Computed values

shorted metal-ferroelectric-metal structure of Pca2_1 Hf0.5Zr0.5O2(001) with Mo(110) as top and bottom electrodes, 8 cation planes thick, ordered alloy, bcc Mo strained to fit the film, abrupt single-domain model, polarization counted from cubic fluorite, with 1 O removed for each outermost cation at its top interface, polarized away from the top interface / TASK on r²SCAN+rVV10 geometries (remark: not checked against measurements) / normal component of the electric field within the film (negative if directed against the polarisation): 1.1 MV/cm
a shorted capacitor of tetragonal (P4mm) BaTiO3 (001) between SrO-ended SrRuO3(001) electrodes, 17 cation planes thick, ending in TiO2, cubic perovskite SrRuO3 strained to fit the film, abrupt single-domain model, with Hf in place of all the outermost cations at its top interface, polarized away from the top interface / PBEsol on r²SCAN+rVV10 geometries (remark: not checked against measurements; a band edge may be pinned at the Fermi level) / normal component of the electric field within the film (negative if directed against the polarisation): -1.8 MV/cm
short-circuited ZrN(111)/Pca2_1-ZrO2(001)/ZrN(111) heterostructure with each electrode terminated by its Zr plane, d = 8 cation planes, B1-phase ZrN strained to be commensurate with the film, one domain, abrupt junctions, P referred to the cubic fluorite parent phase / LDA on r²SCAN+rVV10 geometries (remark: not checked against measurements; the electrode is strained by up to 6.2%; a band edge is near the Fermi level in r2SCAN+rVV10, so carriers may spill into the film) / normal component of the electric field within the film (negative if directed against the polarisation): -1.4 MV/cm
a shorted capacitor of polar (Pca21) ZrO2 (001) between Ti(0001) electrodes, 8 cation planes thick, hcp Ti strained to fit the film, abrupt single-domain model, polarization counted from cubic fluorite / TASK on r²SCAN+rVV10 geometries (remark: not checked against measurements; the film became distorted at an interface) / normal component of the electric field within the film (negative if directed against the polarisation): -0.8 MV/cm
short-circuited WN(0001)/Pca2_1-Hf0.5Zr0.5O2(111)/WN(0001) heterostructure with each electrode terminated by its W plane, monodomain ordered-alloy ferroelectric 6 cation layers thick, NiAs-type WN constrained to its in-plane lattice, abrupt interfaces, polarization with respect to Fm-3m fluorite / RPBE on r²SCAN+rVV10 geometries (remark: not checked against measurements) / normal component of the electric field within the film (negative if directed against the polarisation): 3.9 MV/cm
tetragonal (P4mm) PbZr0.5Ti0.5O3(001) sandwiched between SrO-terminated SrNbO3(001) electrodes under short-circuit conditions, 17 cation planes thick, ending in (Zr,Ti)O2, ordered alloy, cubic perovskite SrNbO3 strained to fit the film, abrupt single-domain model / PBEsol on r²SCAN+rVV10 geometries (remark: not checked against measurements; sensitive to the k-mesh; carriers spilled into the film in r2SCAN+rVV10, so barriers and fields reflect a pinned band edge, not the interface) / normal component of the electric field within the film (negative if directed against the polarisation): -2.3 MV/cm
a shorted capacitor of polar (Pca21) HfO2 (001) between Hf(0001) electrodes, 8 cation planes thick, hcp Hf strained to fit the film, abrupt single-domain model, polarization counted from cubic fluorite / TASK on r²SCAN+rVV10 geometries (remark: not checked against measurements; the electrode is strained by up to 5.6%) / normal component of the electric field within the film (negative if directed against the polarisation): 2.6 MV/cm
shorted metal-ferroelectric-metal structure of Pca2_1 ZrO2(001) with Zr(0001) as top and bottom electrodes, single-domain film of 8 cation planes, atomically sharp contacts to hcp zirconium strained to match it, polarization with respect to the cubic fluorite phase / LDA on r²SCAN+rVV10 geometries (remark: not checked against measurements; the electrode is strained by up to 6.2%; an electrode reconstructed) / normal component of the electric field within the film (negative if directed against the polarisation): 1.2 MV/cm
a shorted capacitor of wurtzite Zn0.67Mg0.33O (0001) between Ta-ended TaN(111) electrodes, 8 cation planes thick, ordered alloy with zigzag chains of the rarer cation, rock-salt TaN strained to fit the film, single domain / PBEsol on r²SCAN+rVV10 geometries (remark: not checked against measurements; an interface reacted; carriers spilled into the film in r2SCAN+rVV10, so barriers and fields reflect a pinned band edge, not the interface) / normal component of the electric field within the film (negative if directed against the polarisation): -2.4 MV/cm
short-circuited VN(001)/wurtzite AlN(0001)/VN(001) capacitor, thickness 8 cation planes, B1-VN strained in plane to the ferroelectric, atomically sharp interfaces, monodomain / RPBE on r²SCAN+rVV10 geometries (remark: not checked against measurements; the electrode is strained by up to 7.3%; an electrode reconstructed; sensitive to spin) / normal component of the electric field within the film (negative if directed against the polarisation): 0.6 MV/cm
short-circuited Rh/PbTiO3/Rh heterostructure (tetragonal P4mm film, all layers (001)-oriented), 17 cation planes thick, ending in PbO, fcc Rh strained to fit the film, abrupt single-domain model / PBEsol on r²SCAN+rVV10 geometries (remark: not checked against measurements) / normal component of the electric field within the film (negative if directed against the polarisation): -0.6 MV/cm
tetragonal (P4mm) KNbO3(001) sandwiched between MoO2-terminated SrMoO3(001) electrodes under short-circuit conditions, KO-terminated film of 17 cation planes, cubic perovskite SrMoO3 electrodes coherently strained to the film, sharp interfaces, monodomain / LDA on r²SCAN+rVV10 geometries (remark: not checked against measurements; sensitive to the k-mesh; carriers spilled into the film in r2SCAN+rVV10, so barriers and fields reflect a pinned band edge, not the interface) / normal component of the electric field within the film (negative if directed against the polarisation): -1.2 MV/cm
a shorted capacitor of wurtzite Al0.67Sc0.33N (0001) between Ti-ended TiN(111) electrodes, 8 cation planes thick, ordered alloy with zigzag chains of the rarer cation, rock-salt TiN strained to fit the film, abrupt single-domain model / self-consistent HSE06 on r²SCAN+rVV10 geometries (remark: not checked against measurements; the electrode is strained by up to 5.6%; a hybrid is unreliable in the metal) / normal component of the electric field within the film (negative if directed against the polarisation): 6.6 MV/cm
tetragonal (P4mm) PbTiO3(001) sandwiched between SrO-terminated SrRuO3(001) electrodes under short-circuit conditions, thickness 17 cation planes, terminated by TiO2, in-plane biaxial strain -1%, SrRuO3 in the cubic perovskite structure strained to match the ferroelectric, abrupt junctions, single-domain state / RPBE on r²SCAN+rVV10 geometries (remark: not checked against measurements; sensitive to spin; carriers spilled into the film in r2SCAN+rVV10, so barriers and fields reflect a pinned band edge, not the interface) / normal component of the electric field within the film (negative if directed against the polarisation): -4.7 MV/cm
wurtzite AlN(0001) film sandwiched between Si-terminated NiSi2(001) electrodes under short-circuit conditions, abrupt single-domain model, 8 cation planes across the film, NiSi2 (Fm-3m fluorite) lattice-matched to the film by strain / LDA on r²SCAN+rVV10 geometries (remark: not checked against measurements; an electrode reconstructed) / normal component of the electric field within the film (negative if directed against the polarisation): 3.7 MV/cm
a shorted capacitor of polar (Pca21) Hf0.5Zr0.5O2 (001) between W(110) electrodes, 8 cation planes thick, ordered alloy, bcc W strained to fit the film, abrupt single-domain model, polarization counted from cubic fluorite, with 1/6 O removed for each outermost cation at its top interface, polarized toward the top interface / LDA on r²SCAN+rVV10 geometries (remark: not checked against measurements) / normal component of the electric field within the film (negative if directed against the polarisation): 0.6 MV/cm
short-circuited Pd/BaTiO3/Pd heterostructure (tetragonal P4mm film, all layers (001)-oriented), film of 16 cation planes, TiO2 (bottom) and BaO (top) terminations, fcc Pd electrodes coherently strained to the film, sharp interfaces, monodomain, spontaneously switched from P down to P up / r²SCAN+rVV10 (remark: not checked against measurements) / normal component of the electric field within the film (negative if directed against the polarisation): 0.5 MV/cm
short-circuited Ta(110)/wurtzite GaN(0001)/Ta(110) capacitor, 8 cation planes thick, bcc Ta strained to fit the film, single domain / PBEsol on r²SCAN+rVV10 geometries (remark: not checked against measurements; an interface reacted; carriers spilled into the film in r2SCAN+rVV10, so barriers and fields reflect a pinned band edge, not the interface) / normal component of the electric field within the film (negative if directed against the polarisation): 7.1 MV/cm
ferroelectric orthorhombic (Pca2_1) Hf0.5Zr0.5O2(111) sandwiched between short-circuited Ir(111) electrodes, monodomain ordered-alloy ferroelectric 8 cation layers thick, fcc Ir constrained to its in-plane lattice, abrupt interfaces, polarization with respect to Fm-3m fluorite / PBEsol on r²SCAN+rVV10 geometries (remark: not checked against measurements) / normal component of the electric field within the film (negative if directed against the polarisation): 0.6 MV/cm
ferroelectric orthorhombic (Pca2_1) ZrO2(111) sandwiched between short-circuited Cu(111) electrodes, film: 6 cation layers, single domain, electrodes: FCC Cu strained to film, interfaces: abrupt, polarization reference: cubic fluorite / PBEsol on r²SCAN+rVV10 geometries (remark: not checked against measurements; the electrode is strained by up to 5.3%) / normal component of the electric field within the film (negative if directed against the polarisation): -1.0 MV/cm
a shorted capacitor of wurtzite AlN (0001) between Ni(111) electrodes, 8 cation planes thick, fcc Ni strained to fit the film, abrupt single-domain model / RPBE on r²SCAN+rVV10 geometries (remark: not checked against measurements) / normal component of the electric field within the film (negative if directed against the polarisation): 1.4 MV/cm
wurtzite AlN(0001) film sandwiched between Si-terminated CoSi2(111) electrodes under short-circuit conditions, abrupt single-domain model, 8 cation planes across the film, CoSi2 (Fm-3m fluorite) lattice-matched to the film by strain / r²SCAN+rVV10 (remark: not checked against measurements; an electrode reconstructed) / normal component of the electric field within the film (negative if directed against the polarisation): 2.7 MV/cm
shorted metal-ferroelectric-metal structure of Pca2_1 ZrO2(001) with V(110) as top and bottom electrodes, 8 cation layers in the film, V (bcc, Im-3m) strained to the film's in-plane lattice, sharp-interface monodomain model, P defined with respect to cubic fluorite / RPBE on r²SCAN+rVV10 geometries (remark: not checked against measurements; a band edge is near the Fermi level in r2SCAN+rVV10, so carriers may spill into the film) / normal component of the electric field within the film (negative if directed against the polarisation): -3.1 MV/cm
a shorted capacitor of polar (Pca21) ZrO2 (001) between CoAl(110) electrodes, 8 cation planes thick, CsCl-type CoAl strained to fit the film, abrupt single-domain model, polarization counted from cubic fluorite / RPBE on r²SCAN+rVV10 geometries (remark: not checked against measurements; the electrode is strained by up to 6.5%; sensitive to spin) / normal component of the electric field within the film (negative if directed against the polarisation): 4.1 MV/cm